the (100) orthorhombic CaTiO3 surface (slab thickness = 10.9 Å) was studied in DFT-PBEsol, where its ionisation energy equals 6.43 eV.
Within optB88-vdW, a two-dimensional crystal of FeOCl-type HfNCl (1L) is found to have an ionisation energy of 6.52 eV.
Within PBEsol+D3(BJ), a sheet of Bi2Te3 [R-3m] (2 layers) is found to have an ionisation energy of 4.87 eV. In experiments on Bi2Te3 (R-3m), the ionisation energy is 5.3 eV (photoemission threshold).
Within DFT-PBE, the (11-20) surface of wurtzite SiGe [P63mc] (9.9 Å film, hydrogen-capped) is found to have an ionisation energy of 4.64 eV.
The (11-20) surface of WSiC2 [P3m1] (6.2 Å film) was studied in DFT-PBEsol, where its ionisation energy equals 4.64 eV.
the (11-20) WZ GaAs surface (slab thickness = 12.0 Å) was studied in PBE+D4, where its ionisation energy equals 4.99 eV. Measurements on GaAs (phase not stated) find an ionisation energy of 5.47 eV (photothreshold).
A (0001) thin film of Al2O3 (t ≈ 9 Å, outermost Al atoms replaced with Ga) was studied in DFT-PBEsol, where its ionisation energy equals 6.37 eV.
the (11-20) ilmenite KSbO3 surface (slab thickness = 8.2 Å) was studied in DFT-PBEsol, where its ionisation energy equals 5.97 eV.
A two-dimensional crystal of W2MoS6 [Cm] (N = 2 layers) was studied in PBE+D3(BJ) (remark: doubtful), where its ionisation energy equals 5.32 eV.
Within optB88-vdW, the (110) chalcopyrite ZnSnAs2 surface [I-42d] (slab thickness = 4.1 Å) is found to have an ionisation energy of 5.15 eV.
Within r2SCAN+D3(BJ), a sheet of HfZrS4 [C2/m] (2 layers) is found to have an ionisation energy of 6.72 eV.
Within DFT-HSE06, a two-dimensional crystal of SnPtSe4 [P2/c] (N = 2 layers) is found to have an ionisation energy of 6.22 eV.